Calculated properties

Within perturbation theory (r2SCAN+U), monoclinic Hg2WO4 (mercury(I) tungstate) in C2/c is found to have a high-frequency dielectric constant used as input to AMSET of 5.6.
popovite (Cu5O2(AsO4)2) (temperature: 300, mass of: As, mass: 28.1) was studied in Boltzmann equation in r2SCAN+U, with As's mass set to 28.1 (remark: without scattering by spins), where its r2SCAN+U phonon thermal conductivity in the b direction at 300 K from the Boltzmann transport equation with one element's atomic mass changed equals 2.59 W m⁻¹ K⁻¹ and its c-axis lattice thermal conductivity at 300 K from the Boltzmann transport equation in r2SCAN+U with the atomic mass of one element modified equals 2.62 W m⁻¹ K⁻¹.
tetragonal ZnInGaTe4 in I-4 was studied in r2SCAN, where its lattice thermal conductivity along the a axis at 300 K from the Boltzmann transport equation with r2SCAN equals 4.62 W m⁻¹ K⁻¹, its lattice contribution to the thermal conductivity along b at 300 K (Boltzmann transport, r2SCAN meta-GGA) equals 4.62 W m⁻¹ K⁻¹, its lattice thermal conductivity along [001] at 300 K obtained by solving the BTE with r2SCAN force constants equals 3.98 W m⁻¹ K⁻¹, its mean free path above which phonons carry half of the heat at 300 K (Boltzmann transport, r²SCAN) equals 84.2 nm, its direction-averaged phonon thermal conductivity of the isotopically pure crystal at 300 K from the Boltzmann transport equation with r2SCAN equals 4.48 W m⁻¹ K⁻¹ and its 4-phonon to total scattering rate ratio for heat-carrying modes (phonon BTE, r2SCAN, 300 K) equals 8.6 %.
Within HSE06, orthorhombic NaAs in P212121 is found to have a computed bandgap energy of 1.14 eV.
Within anisotropic Eliashberg theory in r2SCAN, monoclinic LaRhCd3 in P21/m is found to have an anisotropic Eliashberg Tc with the r2SCAN functional (incl. SOC correction, if any) of 0.2 K.
Within Boltzmann equation in the hybrid HSE06+D3, monoclinic NbCl4 (niobium(IV) chloride) in C2/m (temperature: 300) is found to have a mean phonon thermal conductivity at 300 K from Boltzmann transport with the HSE06 hybrid functional of 2.95 W m⁻¹ K⁻¹, a smallest principal value of the HSE06 BTE lattice thermal conductivity tensor at 300 K of 0.77 W m⁻¹ K⁻¹, a ratio of maximum to minimum directional lattice thermal conductivity at 300 K from the Boltzmann transport equation with HSE06 of 9.24, an average phonon linewidth-to-frequency ratio at 300 K from the Boltzmann transport equation with HSE06 of 2.35 % and a wave-like tunneling fraction of κ_L at 300 K from the Boltzmann transport equation with HSE06 of 5.92 %.
Within phonons at Γ and the response to a field (r2SCAN), chalcopyrite cadmium silicon diarsenide in I-42d is found to have a relative permittivity ε_r (static, AMSET input) of 13.9 and a ħω_po of 25 meV.
Within Boltzmann equation in r2SCAN, cubic ZnBe3Se4 in P-43m is found to have an off-diagonal fraction κ_OD/κ_L at 300 K (BTE, r2SCAN) of 0.64 %, a ratio of maximum to minimum directional lattice thermal conductivity at 300 K from the Boltzmann transport equation with the r2SCAN functional of 1.00, a minimum principal component of κ_ph(300 K) from the BTE at the r²SCAN level of 28.81 W m⁻¹ K⁻¹, a mean fractional phonon linewidth ⟨Γ/ω⟩ at T = 300 K from r²SCAN of 0.5 % and a r2SCAN BTE lattice thermal conductivity at 300 K, averaged over x, y and z of 28.81 W m⁻¹ K⁻¹.
The (011) surface of monoclinic PbLa3O6 in C2/c was studied in r2SCAN (remark: perhaps lowered by a distortion), where its surface energy γ equals 0.66 J/m^2.
tetragonal GdAsO4 (gadolinium(III) arsenate) in I41/amd was studied in HSE06 with independent particles, where its Abbe value based on the HSE06 electronic structure equals 58.2 and its electronic dielectric constant ε_∞ (HSE06, IPA) equals 3.18.
cubic Nb6RhAu in Pm-3 was studied in r2SCAN, where its ratio of the second-largest to the largest principal plasma energy equals 1, its flat-surface absorptance averaged over the solar spectrum equals 31 %, its light transmittance τ_v of a layer of thickness 10 nm under daylight illumination equals 12 %, its LSPR quality factor −ε′/ε″ (λ = 633 nm) equals 0.22, its 633 nm reflectivity equals 65 % and its polarised reflectance contrast ΔR at 633 nm equals 0 points.
Within HSE06, ilmenite-type TlSbO3 in R-3 is found to have a computed smallest direct gap of 3.51 eV.